First-principles data

clean InN(000-1)-2×2 with In adatoms, reaction Ga(C2H5)3(g) → Ga(C2H5)2* + C2H5* (dissociative adsorption; Ga(C2H5)2 goes to the N rest atom and C2H5 to the In adatom) at an adatom and the nearest rest atom (bare In and bare N), 1.30 nm² cell; r2SCAN+rVV10; Bader atomic charge Q(N) of the reacting atom in the transition-state structure -1.55 e; Bader atomic charge Q(In) of the reacting atom in the transition-state structure 1.35 e; Bader atomic charge Q(Ga) of the reacting atom in the transition-state structure 1.39 e; Bader atomic charge Q(C) of the reacting atom in the transition-state structure -0.47 e